DFT results

formula, symmetry, system, functional, remark, γ_surf [J/m2]
hexagonal Al3AuSc2, P63/mmc, "(10-10)-oriented surface, 13.9 Å film", BEEF-vdW, doubtful: it includes the strain energy of another functional's geometry, 1.4
tetragonal Al8Rh, I4/mmm, "(110)-oriented surface, 11.9 Å film", r2SCAN, -, 1.1